{"compound": "InGa2Sb3", "space_group": "C222", "method": "PET-MAD-S 1.6+D3(BJ) (machine-learned potential)", "lowest optical-branch frequency at the BZ center (negative for an imaginary mode) [cm-1]": 45.10, "average lattice thermal conductivity at 300 K [W/(m K)]": 13.35, "isotopically pure lattice thermal conductivity κ_pure at 300 K, averaged over x, y and z [W/(m K)]": 13.45}
{"compound": "CaLa2CrO6", "space_group": "R-3", "method": "GGA-PBEsol", "lowest optical-branch frequency at the BZ center (negative for an imaginary mode) [cm-1]": 87.35}
{"compound": "SeO2", "space_group": "P212121", "method": "r²SCAN", "lowest optical-branch frequency at the BZ center (negative for an imaginary mode) [cm-1]": 44.73}
{"compound": "InGa2AlSb4", "space_group": "I-4", "method": "r²SCAN", "lowest optical-branch frequency at the BZ center (negative for an imaginary mode) [cm-1]": 55.16, "average lattice thermal conductivity at 300 K [W/(m K)]": 18.40, "lattice thermal conductivity κ⊥ (normal to c) at 300 K [W/(m K)]": 18.87, "c-axis phonon thermal conductivity κph at T = 300 K [W/(m K)]": 17.47, "isotopically pure lattice thermal conductivity κ_pure at 300 K, averaged over x, y and z [W/(m K)]": 18.60}